Simulation summary

formula; symmetry; functional; remark; result
junction between aluminum phosphide and In0.3125Al0.5Ga0.1875P on a (001) AlP substrate; -; HSE06 with spin–orbit coupling; -; "electron barrier from the first layer into the second 0.245 eV; hole barrier from the first layer into the second -0.427 eV; computed first layer's gap 2.25 eV; computed second layer's gap 2.07 eV"
orthorhombic LaRh(010) grown on orthorhombic SRO(101), coincidence cell 2; -; r²SCAN+rVV10; -; "work of separation 4.36 J/m²; shortest distance across 2.43 Å; contact potential -2.04 eV"
cubic cadmium sulfide (110) on top of cubic yttrium platinum antimonide (110); -; r²SCAN+rVV10 with HSE06 band edges; -; "valence offset (film less substrate) -2.13 eV; conduction offset (film less substrate) -0.663 eV"
SrAs2O6; No. 162; r²SCAN+rVV10; -; "density 4.99 g/cm³; energy above competing phases -97 meV/atom; cohesive energy 4.79 eV/atom"
cubic calcium sulfide (100) on top of hexagonal thallium indium disulfide (10-12), coincidence cell 2; -; r²SCAN+rVV10 with HSE06 band edges; -; "valence offset (film less substrate) -0.444 eV; conduction offset (film less substrate) 2.17 eV"
orthorhombic dimolybdenum carbide (010) contact to cubic sodium sulfide (111); -; r²SCAN+rVV10 with HSE06 band edges; this method failed a lab check: a barrier's change between two metals on one substrate; "electron barrier 0.229 eV; hole barrier 3.36 eV"
aluminum tantalate; No. 12; an optimally tuned hybrid (PBE-based, with a spin-orbit correction); -; computed excess of the least direct gap over the band gap, by the optimally tuned hybrid 0.32 eV
Mg2CrIr5B2; P4/mbm; r2SCAN; -; volume 12.9 Å³ per atom
vertical tin diselenide/bismuth triiodide heterostructure of monolayers; -; r²SCAN+rVV10 with HSE06 band edges; -; electron barrier from the lower sheet into the upper -0.399 eV
junction between In0.9375Ga0.0625As0.9375Sb0.0625 and In0.8125Al0.1875As0.8125Sb0.1875 on a (001) InAs substrate; -; HSE06 with spin–orbit coupling; -; "electron barrier from the first layer into the second 0.278 eV; hole barrier from the first layer into the second -0.00483 eV; computed first layer's gap 0.202 eV; computed second layer's gap 0.475 eV"
cubic silicon(111) grown on cubic thallium hexachloroplatinate (111); -; r²SCAN+rVV10; -; shortest distance across 2.10 Å
a-HfO2 with a Rh3Al overlayer; -; r2SCAN; a learned potential made the glass; "work function of the parted electrode 4.52 eV; unrelaxed work of separation 2.17 J/m²"